Simulation summary

| Crystal | System | Method | Remark | Si-O distance at the transition state (a bond that the reaction forms) [Å] | O-H distance at the transition state (a bond that the reaction forms) [Å] | N-H distance at the transition state (a bond that the reaction forms) [Å] | O-H distance at the transition state (a bond that the reaction breaks, shorter of two) [Å] | O-H distance at the transition state (a bond that the reaction breaks, longer of two) [Å] | Si-N distance at the transition state (a bond that the reaction breaks) [Å] |
|---|---|---|---|---|---|---|---|---|---|
| amorphous Si3N4 substrate covered with NH2 at 4.3 per nm² and NH at 4.3 per nm² | etch step (*N)Si(OH)3 + H2O(g) + H2O(g) → *NH + H2O(g) + Si(OH)4(g) (H2O breaking the last Si-N back bond, with a second H2O as the proton's relay; once the site has reacted with 2 H2O), at the silicon atom originally bound to oxygen at 1.63, 1.64 and 1.64 Å and to nitrogen at 1.71 Å, with the 1.71 Å bond being cleaved, 1.16 nm² slab model | r2SCAN+rVV10 | one patch of a glass that a learned potential made; one site of one small amorphous model; the surface is metastable, as it has a lower form | 2.11 | 1.39 | 1.15 | 1.07 | 1.46 | 1.87 |